When V substituting for Cr in W2MoCrN4 (space group P-3m1) (1 in 4) is calculated with LDA, the average DOS within approximately ±0.4 eV of the Fermi level is 0.450 states/eV per atom, the net spin magnetisation per cell is 0.000 μB and the maximum site-projected spin moment is 0.000 μB.
We ran r²SCAN on Si substituting for Al (site 4 of 5) in GaAl5As6 (space group P3m1) (20% Si) and found that its lattice parameter along the a axis is 4.040 Å, its lattice parameter c is 19.32 Å, its average bond length at the dopant site (4 nearest neighbors) is 2.411 Å and its per-atom volume change ΔV/V_0 is -0.416 %.
When the (001) surface plane of ditantalum boride (Ta₂B) (space group Pbcn, No. 60) (11.3 Å thick film) is calculated with PBEsol, the average DOS within approximately ±0.2 eV of the Fermi level is 0.587 states/eV per atom.
We ran PBEsol on a neutral silicon antisite on the tungsten site (next to 2 Ge and 8 Si) in ordered WGe₀.₅Si₁.₅ (space group Pm, No. 6) (supercell of 24 atoms) and found that its average displacement of first-nearest-neighbor atoms away from the defect site is 0.022 Å and its max. displacement of host atoms is 0.187 Å.